Computed values

C₁₆H₁₀ZnN₄O₂ [P1̄, No. 2], at 1 GPa | vdW-DF3-opt2 | orientationally averaged effective hole mass (harmonic average) 1.987 m_0